thermal ALD of Al3Ti on Al-terminated Al3Ti(110) from TiCpCl3, then Al(CH3)2Cl, then H2, doses: 10 Pa for 2 s then 100 Pa for 10 s then 100 Pa for 10 s, with 5 s purges by a mean-field microkinetic model on r2SCAN+rVV10//rev-vdW-DF2 (worse than guessing on published processes) (remark: this model missed its lab check; the model has no sink for the precursor's carbon, so any that stays limits growth; saturation is unsure, as dense layers rebuild the surface; the cycles deposit an excess of the co-reactant's metal, with solid C favoured; the co-reactant alone keeps depositing its own metal) → net growth per cycle of aluminum at a deposition temperature of 300 °C 2.2 atoms/nm², net growth per cycle of titanium at a deposition temperature of 300 °C 0.00 atoms/nm², net growth per cycle of aluminum at a deposition temperature of 400 °C 120 atoms/nm², net growth per cycle of titanium at a deposition temperature of 400 °C 0.011 atoms/nm²
thermal ALD of TiAl on Al-terminated γ-TiAl(110) from Ti(C6H6)2, then AlH3(N(CH3)3), doses: 10 Pa for 2 s then 100 Pa for 10 s, with 5 s purges by a mean-field microkinetic model on optB88-vdW//rev-vdW-DF2 (worse than guessing on published processes) (remark: this model missed its lab check; the model has no sink for the precursor's carbon, so any that stays limits growth; some by-products' volatility is assumed; saturation is unsure, as dense layers rebuild the surface; no growth of TiAl, with solid TiC favoured; that may be false, as this functional puts deposition too far uphill; the lack of growth may be false, as a ligand can't leave in the model) → net growth per cycle of aluminum at a deposition temperature of 100 °C 0.00 atoms/nm², net growth per cycle of titanium at a deposition temperature of 100 °C 0.00 atoms/nm²
three-step thermal ALD of RuAl with Ru(CO)5, Al(CH3)2Cl and H2 pulses, in that order, on Al-terminated RuAl(100), doses: 10 Pa for 2 s then 100 Pa for 10 s then 100 Pa for 10 s, with 5 s purges by a mean-field microkinetic model on rev-vdW-DF2 (worse than guessing on published processes) (remark: this model missed its lab check; growth from the precursor alone may be false; the model has no sink for the precursor's carbon, so any that stays limits growth; no growth of RuAl, with solid C favoured; that may be false, as this functional puts deposition too far uphill) → net growth per cycle of aluminum at a deposition temperature of 100 °C 0.00 atoms/nm², net growth per cycle of ruthenium at a deposition temperature of 100 °C 0.00 atoms/nm²
thermal ALD of IrAl on Al/Ir-terminated IrAl(110) from Ir(EtCp)(cod), then Al(CH3)2Cl, then H2, doses: 10 Pa for 2 s then 100 Pa for 10 s then 100 Pa for 10 s, with 5 s purges, cod: 1,5-cyclooctadiene by a mean-field microkinetic model on rev-vdW-DF2 (worse than guessing on published processes) (remark: this model missed its lab check; the model has no sink for the precursor's carbon, so any that stays limits growth; saturation is unsure, as dense layers rebuild the surface; no growth of IrAl, with solid C favoured; that may be false, as this functional puts deposition too far uphill; not yet steady) → net growth per cycle of aluminum at a deposition temperature of 100 °C 0.00 atoms/nm², net growth per cycle of iridium at a deposition temperature of 100 °C 0.00 atoms/nm², net growth per cycle of aluminum at a deposition temperature of 200 °C 0.15 atoms/nm², net growth per cycle of iridium at a deposition temperature of 200 °C 0.017 atoms/nm², net growth per cycle of aluminum at a deposition temperature of 400 °C 0.065 atoms/nm², net growth per cycle of iridium at a deposition temperature of 400 °C 0.00 atoms/nm²
thermal ALD of RhAl on Al/Rh-terminated RhAl(110) from Rh(acac)(CO)2, then AlH3(N(CH3)3), doses: 10 Pa for 2 s then 100 Pa for 10 s, with 5 s purges, acac: acetylacetonate by a mean-field microkinetic model on r2SCAN+rVV10//rev-vdW-DF2 (worse than guessing on published processes) (remark: this model missed its lab check; the model has no sink for the precursor's carbon, so any that stays limits growth; saturation is unsure, as dense layers rebuild the surface; no growth of RhAl, with solid Al2O3 favoured; that may be false, as this functional puts deposition too far uphill; not yet steady) → net growth per cycle of aluminum at a deposition temperature of 100 °C 0.034 atoms/nm², net growth per cycle of rhodium at a deposition temperature of 100 °C 0.00 atoms/nm²
NiAl-on-NiAl(110) thermal ALD (Al/Ni-terminated starting surface, Ni(CO)4 pulse then AlH(CH3)2 pulse), doses: 10 Pa for 2 s then 100 Pa for 10 s, with 5 s purges by a mean-field microkinetic model on rev-vdW-DF2 (worse than guessing on published processes) (remark: this model missed its lab check; growth from the precursor alone may be false; the model has no sink for the precursor's carbon, so any that stays limits growth; saturation is unsure, as dense layers rebuild the surface; no growth of NiAl, with solid C favoured; that may be false, as this functional puts deposition too far uphill; not yet steady; a gap in growth may be false, as a full layer can jam in the model) → net growth per cycle of aluminum at a deposition temperature of 200 °C 0.079 atoms/nm², net growth per cycle of nickel at a deposition temperature of 200 °C 0.019 atoms/nm²
thermal ALD of CoAl on Al/Co-terminated CoAl(110) from Co(EtCp)2, then Al(CH3)3, then H2, doses: 10 Pa for 2 s then 100 Pa for 10 s then 100 Pa for 10 s, with 5 s purges by a mean-field microkinetic model on r2SCAN+rVV10//rev-vdW-DF2 (worse than guessing on published processes) (remark: this model missed its lab check; the model has no sink for the precursor's carbon, so any that stays limits growth; the slab's lower magnetic state isn't used; no growth of CoAl; that may be false, as this functional puts deposition too far uphill; not yet steady) → net growth per cycle of aluminum at a deposition temperature of 100 °C 0.00 atoms/nm², net growth per cycle of cobalt at a deposition temperature of 100 °C 0.0054 atoms/nm², net growth per cycle of aluminum at a deposition temperature of 200 °C 0.00 atoms/nm², net growth per cycle of cobalt at a deposition temperature of 200 °C 0.00 atoms/nm²
thermal ALD of Al3Sc on Al/Sc-terminated Al3Sc(111) from Sc(MeCp)3, then Al(CH3CH(CH2)CH3)3, doses: 10 Pa for 2 s then 100 Pa for 10 s, with 5 s purges by a mean-field microkinetic model on RPBE//rev-vdW-DF2 (worse than guessing on published processes) (remark: this model missed its lab check; growth from the precursor alone may be false; the precursor already loosens a ligand as it lands; the model has no sink for the precursor's carbon, so any that stays limits growth; no growth of Al3Sc; that may be false, as this functional puts deposition too far uphill) → net growth per cycle of aluminum at a deposition temperature of 100 °C 0.00 atoms/nm², net growth per cycle of scandium at a deposition temperature of 100 °C 0.00 atoms/nm², net growth per cycle of aluminum at a deposition temperature of 200 °C 0.00 atoms/nm², net growth per cycle of scandium at a deposition temperature of 200 °C 0.00 atoms/nm², net growth per cycle of aluminum at a deposition temperature of 300 °C 0.00 atoms/nm², net growth per cycle of scandium at a deposition temperature of 300 °C 0.00 atoms/nm²
thermal ALD of CuAl2 on Al-terminated θ-CuAl2(001) from [CuI]3, then Al(C2H5)3, doses: 10 Pa for 2 s then 100 Pa for 10 s, with 5 s purges by a mean-field microkinetic model on RPBE//rev-vdW-DF2 (worse than guessing on published processes) (remark: this model missed its lab check; growth from the precursor alone may be false; saturation is unsure, as dense layers rebuild the surface; no growth of CuAl2; that may be false, as this functional puts deposition too far uphill) → net growth per cycle of aluminum at a deposition temperature of 200 °C 0.00 atoms/nm², net growth per cycle of copper at a deposition temperature of 200 °C 0.11 atoms/nm²